Simulation summary

AM05 run on HfFeS₂ (No. 162) (remark: not the ground state) finished: density of electronic states g(E) within roughly 0.4 eV on either side of the Fermi level = 0.790 states/eV per atom, spin polarisation in the vicinity of the Fermi level = -41.40 %, highest spin magnetic moment among all atomic sites = 2.757 Bohr magnetons
M11-L run on AlB2-type TiB2 (P6/mmm) finished: density of electronic states g(E) within roughly 0.4 eV on either side of the Fermi level = 0.149 states/eV per atom
DFT (LDA) run on Cu₄AlGaS₆ (No. 8), (001)-plane biaxial strain: -1.2% finished: density of electronic states g(E) within roughly 0.4 eV on either side of the Fermi level = 0.500 states/eV per atom
PBEsol+SOC run on HfNb₂Ru₃N₆ (No. 149) finished: density of electronic states g(E) within roughly 0.4 eV on either side of the Fermi level = 0.502 states/eV per atom
MS-PBEl run on SrZnF₅ (No. 15) finished: density of electronic states g(E) within roughly 0.4 eV on either side of the Fermi level = 0.557 states/eV per atom
DFT-HSE06 run on Hf₈Ag₂CuNi (No. 139) finished: density of electronic states g(E) within roughly 0.4 eV on either side of the Fermi level = 0.412 states/eV per atom
LAK run on germanium (Ge) (No. 166) (remark: doubtful) finished: density of electronic states g(E) within roughly 0.4 eV on either side of the Fermi level = 0.563 states/eV per atom
MS0 run on MgCd₅Pt₄Au₂ (No. 139) finished: density of electronic states g(E) within roughly 0.4 eV on either side of the Fermi level = 0.272 states/eV per atom, mixing energy relative to Mg₃Pt₂Au and Cd₃Pt₂Au in the P4/mmm structure = -10.91 meV/atom
rVV10 run on Nb₄Se₅STe₂ (No. 1) finished: density of electronic states g(E) within roughly 0.4 eV on either side of the Fermi level = 0.736 states/eV per atom
AM05 run on Ti₂CuZn (No. 65) finished: density of electronic states g(E) within roughly 0.4 eV on either side of the Fermi level = 1.198 states/eV per atom, spin polarisation in the vicinity of the Fermi level = -2.90 %, highest spin magnetic moment among all atomic sites = 0.161 Bohr magnetons
DFT-PBEsol run on Cu₁₀InSn (No. 12), (010) in-plane biaxial strain of -2.4%, no out-of-plane cell relaxation (remark: doubtful) finished: density of electronic states g(E) within roughly 0.4 eV on either side of the Fermi level = 0.274 states/eV per atom
SOGGA run on NbVRh₂Pt₂Zn₂ (No. 21) finished: density of electronic states g(E) within roughly 0.4 eV on either side of the Fermi level = 0.596 states/eV per atom, spin polarisation in the vicinity of the Fermi level = 23.62 %, highest spin magnetic moment among all atomic sites = 0.469 Bohr magnetons
optB88-vdW run on TiRhIr₂Al₈ (No. 123) finished: density of electronic states g(E) within roughly 0.4 eV on either side of the Fermi level = 0.493 states/eV per atom
r²SCAN+SOC run on Cu₂CdSnSe₂Te₂ (No. 42) finished: density of electronic states g(E) within roughly 0.4 eV on either side of the Fermi level = 0.105 states/eV per atom
DFT-HSE06 run on Ba₄ZnBi₅ (No. 12) finished: density of electronic states g(E) within roughly 0.4 eV on either side of the Fermi level = 0.286 states/eV per atom
BEEF-vdW run on In₂Ge₂Ga₂Te₃Se₃ (No. 38) finished: density of electronic states g(E) within roughly 0.4 eV on either side of the Fermi level = 0.367 states/eV per atom
SCAN+rVV10 run on Ru₂Rh₄In₅Ga (No. 107), +3% strain along [110], no Poisson relaxation finished: density of electronic states g(E) within roughly 0.4 eV on either side of the Fermi level = 0.400 states/eV per atom
DFT-r2SCAN run on Co₂NiCu₃Sn₆ (No. 148) finished: density of electronic states g(E) within roughly 0.4 eV on either side of the Fermi level = 0.529 states/eV per atom, ω_max(Γ) of the simulation cell = 247.1 cm^-1, mixing energy relative to NiCuSn₂ and CoCuSn₂ in the P3̄m1 structure = -0.650 meV/atom
DFT-PBEsol run on TaTiW₈ (No. 2) finished: density of electronic states g(E) within roughly 0.4 eV on either side of the Fermi level = 0.496 states/eV per atom, shear modulus (VRH average) = 124.9 GPa, modulus of elasticity (Hill average) = 327.4 GPa, ω_max(Γ) of the simulation cell = 311.8 cm^-1, mixing energy relative to TiW₄ and TaW₄ in the C2/m structure = -3.358 meV/atom, Hill-averaged Poisson ratio = 0.310
vdW-DF-cx run on Cu₂PbTe₃ (No. 8) finished: density of electronic states g(E) within roughly 0.4 eV on either side of the Fermi level = 0.544 states/eV per atom
N12 run on In2CuGa3O6 (C2/m), -3% biaxial strain in the (001) plane finished: density of electronic states g(E) within roughly 0.4 eV on either side of the Fermi level = 0.218 states/eV per atom
HISS run on Pt₉Al₂Sn (No. 164) finished: density of electronic states g(E) within roughly 0.4 eV on either side of the Fermi level = 0.403 states/eV per atom
r²SCAN+rVV10 run on MgLaNi2Ga2 (C2/m) finished: density of electronic states g(E) within roughly 0.4 eV on either side of the Fermi level = 0.574 states/eV per atom
DFT-PBEsol run on Fe3GaZn2 (P6/mmm), on the lattice of Fe3GaSn2 finished: density of electronic states g(E) within roughly 0.4 eV on either side of the Fermi level = 1.050 states/eV per atom, ω_max(Γ) of the simulation cell = 256.3 cm^-1, highest spin magnetic moment among all atomic sites = 2.356 Bohr magnetons